Calculated properties

Q: What does r2SCAN meta-GGA give for Fe₂Zn₅ in P4/mbm, No. 127?
A: The plasma energy ħω_p is 2.82 eV, the rms band velocity at the Fermi level is 3.24 ×10⁵ m/s, the electrical resistivity times electron MFP is 20.8 ×10⁻¹⁶ Ω m², the ħω_p,min is 2.36 eV, the ω_p,max is 3.58 eV and the product of bulk resistivity and mean free path (ρ_0λ) along the optimal axis is 13.2 ×10⁻¹⁶ Ω m².

Task: estimate the r2SCAN meta-GGA result for AuLa₂Pt in Pmc2₁, No. 26.
Answer: plasma energy ħω_p 3.13 eV, rms band velocity at the Fermi level 3.49 ×10⁵ m/s, electrical resistivity times electron MFP 19.5 ×10⁻¹⁶ Ω m², ħω_p,min 2.78 eV, ω_p,max 3.36 eV and product of bulk resistivity and mean free path (ρ_0λ) along the optimal axis 17.2 ×10⁻¹⁶ Ω m²

Q: What does r2SCAN meta-GGA give for Sb₅Ti₁₁ in I422, No. 97?
A: The plasma energy ħω_p is 2.12 eV, the rms band velocity at the Fermi level is 1.89 ×10⁵ m/s, the electrical resistivity times electron MFP is 22.0 ×10⁻¹⁶ Ω m², the ħω_p,min is 1.52 eV, the ω_p,max is 2.97 eV and the product of bulk resistivity and mean free path (ρ_0λ) along the optimal axis is 12.2 ×10⁻¹⁶ Ω m².

Task: estimate the r2SCAN meta-GGA result for Ag₆BaSr₂ in P6/mmm, No. 191.
Answer: plasma energy ħω_p 4.61 eV, rms band velocity at the Fermi level 8.16 ×10⁵ m/s, electrical resistivity times electron MFP 19.6 ×10⁻¹⁶ Ω m², ħω_p,min 3.72 eV, ω_p,max 4.99 eV and product of bulk resistivity and mean free path (ρ_0λ) along the optimal axis 17.1 ×10⁻¹⁶ Ω m²

Q: What does r2SCAN meta-GGA give for BaGeIr in P2₁3, No. 198?
A: The plasma energy ħω_p is 2.86 eV, the rms band velocity at the Fermi level is 3.18 ×10⁵ m/s and the electrical resistivity times electron MFP is 22.1 ×10⁻¹⁶ Ω m².

Task: estimate the r2SCAN meta-GGA result for V5CrRu6 in Cmmm.
Answer: plasma energy ħω_p 4.06 eV, rms band velocity at the Fermi level 3.21 ×10⁵ m/s, electrical resistivity times electron MFP 11.4 ×10⁻¹⁶ Ω m², ħω_p,min 3.75 eV, ω_p,max 4.34 eV and product of bulk resistivity and mean free path (ρ_0λ) along the optimal axis 9.77 ×10⁻¹⁶ Ω m²

Q: What does r2SCAN meta-GGA give for Ca₂P₃Pt₇Zr in I-4m2, No. 119?
A: The plasma energy ħω_p is 2.84 eV, the rms band velocity at the Fermi level is 3.94 ×10⁵ m/s, the electrical resistivity times electron MFP is 26.4 ×10⁻¹⁶ Ω m², the ħω_p,min is 2.06 eV, the ω_p,max is 3.16 eV and the product of bulk resistivity and mean free path (ρ_0λ) along the optimal axis is 21.6 ×10⁻¹⁶ Ω m².

Task: estimate the r2SCAN meta-GGA result for H₄Li₂Rh in I4/mmm, No. 139.
Answer: plasma energy ħω_p 4.83 eV, rms band velocity at the Fermi level 11.5 ×10⁵ m/s, electrical resistivity times electron MFP 24.2 ×10⁻¹⁶ Ω m², ħω_p,min 0.34 eV, ω_p,max 5.91 eV and product of bulk resistivity and mean free path (ρ_0λ) along the optimal axis 16.2 ×10⁻¹⁶ Ω m²

Q: What does r2SCAN meta-GGA give for Al₁₁AuMg₁₇ in Cm, No. 8?
A: The plasma energy ħω_p is 3.98 eV, the rms band velocity at the Fermi level is 6.12 ×10⁵ m/s, the electrical resistivity times electron MFP is 20.4 ×10⁻¹⁶ Ω m², the ħω_p,min is 3.92 eV, the ω_p,max is 4.09 eV and the product of bulk resistivity and mean free path (ρ_0λ) along the optimal axis is 19.4 ×10⁻¹⁶ Ω m².

Q: What does r2SCAN meta-GGA give for Ag₂Ba₂Na in P4/mbm, No. 127?
A: The plasma energy ħω_p is 2.69 eV, the rms band velocity at the Fermi level is 3.91 ×10⁵ m/s, the electrical resistivity times electron MFP is 29.3 ×10⁻¹⁶ Ω m², the ħω_p,min is 2.65 eV, the ω_p,max is 2.75 eV and the product of bulk resistivity and mean free path (ρ_0λ) along the optimal axis is 29.3 ×10⁻¹⁶ Ω m².

Q: What does r²SCAN+rVV10 give for Bi₅SSr₈ in I-4, No. 82?
A: The plasma energy ħω_p is 1.43 eV, the rms band velocity at the Fermi level is 2.32 ×10⁵ m/s, the electrical resistivity times electron MFP is 59.7 ×10⁻¹⁶ Ω m², the ħω_p,min is 1.43 eV, the ω_p,max is 1.44 eV and the product of bulk resistivity and mean free path (ρ_0λ) along the optimal axis is 58.5 ×10⁻¹⁶ Ω m².

Task: estimate the r2SCAN meta-GGA result for Al₄Cu₃PtY₂ in P-4m2, No. 115.
Answer: plasma energy ħω_p 5.22 eV, rms band velocity at the Fermi level 6.29 ×10⁵ m/s, electrical resistivity times electron MFP 11.7 ×10⁻¹⁶ Ω m², ħω_p,min 4.19 eV, ω_p,max 5.67 eV and product of bulk resistivity and mean free path (ρ_0λ) along the optimal axis 9.89 ×10⁻¹⁶ Ω m²